Computed values

Q: What does r2SCAN on r2SCAN+rVV10 geometries give for a C atom (bonded to 2 C and N) of intact adsorbed aniline on a-HfO₂ (6.7 OH/nm²) (surface coverage 0.84 nm⁻²) (remark: one small patch, and a learned potential made the glass)?
A: The ground-state q_Bader(C) is 0.38 e, the C Bader charge (core-hole state, incl. hole charge) is -0.86 e and the adsorbate Bader electron gain in the core-hole state (overstates charge transfer) is 0.14.

Task: estimate the r2SCAN on r2SCAN+rVV10 geometries result for a C atom (bonded to 3 H and C) of intact adsorbed Pt(MeCp)Me3 on 0.25 ML O(hcp)/Ru(0001)-(2×2) (surface coverage 0.99 nm⁻²) (remark: partly dissociated, with a bond stretched by over 18%).
Answer: ground-state q_Bader(C) 0.01 e, C Bader charge (core-hole state, incl. hole charge) -1.13 e and adsorbate Bader electron gain in the core-hole state (overstates charge transfer) 0.63

Q: What does r2SCAN on r2SCAN+rVV10 geometries give for a C atom (in a molecule with no bond to the surface; bonded to O and 2 C; one of 2 alike) of intact adsorbed 2,2,6,6-tetramethyl-3,5-heptanedione (enol) on α-cristobalite SiO₂ (101) with silanol number αOH = 4.9 nm⁻² (single silanols) (surface coverage 0.61 nm⁻²)?
A: The ground-state q_Bader(C) is 0.44 e, the C Bader charge (core-hole state, incl. hole charge) is -0.48 e, the adsorbate Bader electron gain in the core-hole state (overstates charge transfer) is 0.06 and the initial-state ΔBE(C 1s) range across like atoms (max − min) is 0.07 eV.